{"formula": "orthorhombic MgZnO2", "sg": "Pmn21", "xc": "rigid-ion Morse (force field)", "energy relative to the Pmc21 order [meV/atom]": 0.202}
{"formula": "trigonal Hg2SSe", "sg": "P3m1", "xc": "Stillinger-Weber (force field)", "energy relative to the Pmc21 order [meV/atom]": 3.352}
{"formula": "monoclinic InGaAsP", "sg": "Cm", "xc": "PBE", "energy relative to the Pmc21 order [meV/atom]": 11.26}
{"formula": "SnGeSe2", "sg": "Cm", "xc": "rev-vdW-DF2", "energy relative to the Pmc21 order [meV/atom]": 1.830}